Calculations on Au incorporated on the Sn sublattice (AuSn) in hexagonal Ni₃Sn (1-in-6 replacement) with DFT (LDA) (remark: doubtful: it includes the strain energy of another functional's geometry) yield an energy of substitution of 1.34 eV.

With r2SCAN+rVV10, we obtain for Ba incorporated on the La sublattice (BaLa) in SrLa₂S₂F₄ (I4/mmm) (1-in-10 replacement) an energy of substitution of 2.75 eV.

With OFR2, we obtain for K incorporated on the Sr sublattice (KSr) in SrAg₂S₂ (strontium silver sulfide) (Fddd) (1-in-6 replacement) (remark: doubtful: it includes the strain energy of another functional's geometry) an energy of substitution of 2.97 eV.

Calculations on Fe incorporated on the W sublattice (FeW) in intermetallic ZrNbW₄ (F4̄3m) (1-in-16 replacement) with DFT (PBEsol) yield an energy of substitution of 0.23 eV.

Calculations on In incorporated on the Si sublattice (InSi) in Rh₃Si (rhodium silicide) (I4/mcm) (1-in-8 replacement) with DFT (PBEsol) yield an energy of substitution of 2.39 eV.

With MS-PBEl, we obtain for In incorporated on the Au sublattice (InAu) (next to 10 Au and 2 Ni) in intermetallic NiAu₇ (Fm3̄m) (1-in-28 replacement) (remark: doubtful: it includes the strain energy of another functional's geometry) an energy of substitution of -0.66 eV.

Calculations on Li incorporated on the Ga sublattice (LiGa) in Zr₄GaSi (zirconium gallium silicide) (I422) (1-in-4 replacement) with MACE-MPA-0 (machine-learned potential) yield an energy of substitution of 2.17 eV.

Calculations on S incorporated on the Se sublattice (SSe) (site 4 of 8) in Cd₄HgZn₃Se₈ (cadmium mercury zinc selenide) (P3m1) (1-in-24 replacement) with DFT (LDA) (remark: doubtful: it includes the strain energy of another functional's geometry) yield an energy of substitution of -0.38 eV.

Calculations on Hg incorporated on the Al sublattice (HgAl) (site 1 of 2) in D022 TiAl₃ (1-in-27 replacement) with r2SCAN+rVV10 yield an energy of substitution of 1.36 eV.

Calculations on Si substituting for As in In7As2Sb5 (C2/m) (1 in 6) with hybrid DFT (HSE06) (remark: doubtful) yield an energy of substitution of 1.32 eV.

With DFT (r2SCAN), we obtain for Cu substituting for Mn in MnSe (I-4m2) (1 in 16) an energy of substitution of 1.97 eV.

With DFT (PBEsol), we obtain for Sn incorporated on the Fe sublattice (SnFe) in Rh2O3(II)-type Fe₂O₃ (Pbcn) (1-in-16 replacement) (remark: doubtful: the cell isn't fully relaxed) an energy of substitution of 1.26 eV.

Calculations on Te incorporated on the Se sublattice (TeSe) in ordered ScSe₀.₈S₀.₂ (I4/m) (1-in-12 replacement) with DFT (PBEsol) yield an energy of substitution of 1.24 eV.

With PET-OMat-S (machine-learned potential), we obtain for La incorporated on the Sc sublattice (LaSc) (site 2 of 4) in Sr₃Sc₄O₉ (strontium scandium oxide) (R3) (1-in-8 replacement) an energy of substitution of 0.80 eV.

Calculations on Ga incorporated on the Co sublattice (GaCo) in Pb₂CoTeO₆ (C2/m) (1-in-4 replacement) with DFT (r2SCAN) yield an energy of substitution of -0.50 eV.

Calculations on Ga incorporated on the Al sublattice (GaAl) (next to 8 Al, 1 Cu, 2 Ti and 1 W) in intermetallic Ti₂WCuAl₈ (Amm2) (1-in-24 replacement) with hybrid DFT (HSE06) yield an energy of substitution of 0.09 eV.